Computed values

| Crystal | Symmetry | Functional | Result |
|---|---|---|---|
| Ta₄N₅ | I4/m, No. 87 | DFT (PBEsol) | heat of formation -1.3 eV atom⁻¹ |
| Gd₃CuO₆ | P1̄, No. 2 | hybrid DFT (HSE06) | largest local moment 6.87 Bohr magnetons; spontaneous magnetization 0.00 T; energy change from FM to the most stable non-FM ordering -2 meV per magnetic atom |